First-principles data

[r2SCAN+rVV10] CuNbI6 (P-1, #2): net moment = 0.00 μB per atom
[DFT (r2SCAN)] Mn2Ni2Cu (I4mm, #107): net moment = 1.81 μB per atom
[DFT (PBE)] MgPt2Cu (P4/mmm, #123): net moment = 0.00 μB per atom
[r2SCAN+rVV10] CsCl·2H2O (P4mm, #99): net moment = 0.00 μB per atom